Simulation summary

r2SCAN+rVV10 gives the reaction O-H* + RuO4 → O-RuO3(OH)* at a full inhibitor layer of pivalic acid (bound by tBuCOOH + OH* → C5H9O2* + H2O; 2.8 per nm²) on OH-terminated amorphous SiO2 (4.1 OH nm⁻²) (1.45 nm² surface unit cell) (remark: one patch of a glass that a learned potential made; the slab has a lower form) a reacting H-O distance at the transition state (shorter of two) of 1.10 Å, a reacting H-O distance at the transition state (longer of two) of 1.36 Å and a Ru–O distance between the reacting atoms in the transition state of 2.25 Å.